H2O* → OH* + H* on EtCp-precovered Ir(211) (1.6 EtCp/nm²), surface cell area 1.82 nm² by harmonic transition-state theory on rev-vdW-DF2 (remark: this method missed its lab check on clean surfaces' barriers) -> log₁₀ of the forward rate constant kf (s⁻¹) at 200 °C 9.0, log₁₀ of the forward rate constant kf (s⁻¹) at 300 °C 9.7, log₁₀ of the forward rate constant kf (s⁻¹) at 400 °C 10.1, lg(k_rev/s⁻¹) at 300 °C, site-normalised, unit coverages 3.0
4H-silicon carbide, vacant carbon site adjacent to phosphorus at the silicon position, quasi-cubic (k) C and Si sites, total magnetic moment 0 μ_B for q = +1 and 1 μ_B for q = 0, metastable configuration for q = +1 by hybrid DFT (HSE06) (remark: the carrier changes its orbital on the way; such barriers missed their lab check, and real ones can be far lower) -> non-radiative electron-capture barrier by Marcus theory, starting from charge state +1 0.15 eV, Marcus barrier for hole capture in charge state 0 1.14 eV
wurtzite GaN (space group P63mc), Ca on Ga's site next to P on N's site, charge +1, atom: Ca with 3 N at 2.22 to 2.25 Å and 1 P at 2.64 Å, part of the defect by DFT (r2SCAN) -> QTAIM atomic charge of Ca in the ground state 1.42 e
bixbyite yttrium(III) oxide, chlorine at the oxygen position, charge -1, spin 1, about C1 symmetry, nucleus: Y with 5 O at 2.18 to 2.45 Å and 1 Cl at 2.66 Å, with the most spin by PBEsol on HSE06 geometries (remark: hardly checked against measurements for such a metal; the orbital term is left out, and may be large; the isotropic part lacks core polarization) -> isotropic part of the ⁸⁹Y hyperfine tensor -42.8 MHz, axial component b of the ⁸⁹Y hyperfine tensor (where A∥ = a + 2b) -2.31 MHz
Al(CH3)Cl_ads → Al(CH3)_ads + Cl_ads on aluminum-terminated Ni2Al3(10-11) by harmonic transition-state theory on RPBE//rev-vdW-DF2 -> log₁₀ of the forward rate constant kf (s⁻¹) at 200 °C 12.2, log₁₀ of the forward rate constant kf (s⁻¹) at 300 °C 12.3, log₁₀ of the forward rate constant kf (s⁻¹) at 400 °C 12.3, lg(k_rev/s⁻¹) at 300 °C, site-normalised, unit coverages 7.4
freestanding ZrO2 membrane with (-111) faces and 6 cation layers, derived from the monoclinic P21/c polymorph, with 2 H2O taken up on each face, doped with 2 N for O and 1 O vacancy per 44 Å² cell, dopants in the second cation layer by one-shot HSE06 on r2SCAN+rVV10 orbitals and geometries (remark: not checked against measurements) -> reaction energy for N doping by NH3 with H2O given off 2.941 eV per N
β-gallia (space group C2/m), beryllium at the gallium position adjacent to aluminum at the gallium position, charge +1, spin 1, on the Ga site with 4 O at a mean 1.84 Å and the Ga site with 6 O at a mean 2.00 Å, about C1 symmetry, nucleus: Ga with 4 O at 1.81 to 1.93 Å, 3.37 Å from the atom with the most spin by DD-PBE0 on HSE06 geometries -> spin density integrated over the atom's Voronoi cell -0.007 electrons
Ga-Zn-O in the amorphous phase (Ga:Zn at. ratio 5:1), O atom (bonded to 2 Ga and 1 Zn; 3.05 Å from the defect) at interstitial H (charge -1; as H on metal; nearest metals Ga at 1.5 Å, Ga at 2.4 Å, Ga at 2.6 Å, Ga at 3.0 Å and Ga at 3.1 Å) by LAK on r2SCAN geometries (remark: such values missed their lab check; a learned potential made the glass; usually not the lowest form at this charge) -> ¹⁷O QCC (C_Q) 5.40 MHz